crystal & space group & case & theory & remark & result \\
\hline
AuNi4In & Cmmm & - & r2SCAN+rVV10 & - & atomic volume 12.9 Å³/atom \\
InScGe2O7 & C2, No. 5 & cell parameters taken from YScGe2O7 & r²SCAN & - & directionally averaged hole effective mass (harmonic mean) 1.482 mₑ; VRH shear modulus G 54.36 GPa; Young's modulus (Voigt–Reuss–Hill average) 143.2 GPa; ν_VRH 0.317; longitudinal wave velocity of the polycrystalline aggregate 6.514 km s⁻¹ \\
ordered In0.5Sc0.5N & Pmc2_1, No. 26 & - & PBEsol & - & static dielectric constant ε_0 12.6 \\
CuCdGaS3 & Cm & P1 order with 57% unlike pairs & r2SCAN+D3(BJ) & - & conduction-band effective mass 0.15 mₑ \\
Fe3Al5 & P4/mmm & - & PET-OMat-S (machine-learned potential) & - & stiffness matrix element C44 136.5 GPa; ν_VRH 0.217; longitudinal wave velocity of the polycrystalline aggregate 7.585 km s⁻¹; S-wave velocity of the polycrystalline material 4.562 km s⁻¹; Debye temperature Θ_D from the average sound velocity 646.9 K \\
WMo2Se6 & P-6m2, No. 187 & +1.5% equibiaxial strain in (0001) & r2SCAN+D3(BJ) & - & calculated direct gap E_g,dir 1.226 eV \\
Mg2C3 & C2/m & - & HISS & - & calculated direct gap E_g,dir 3.487 eV \\
HfIrSn & F-43m & - & LDA & doubtful: it includes the strain energy of another functional's geometry & energy difference ΔE with respect to the P-62m phase 9.67 meV/atom \\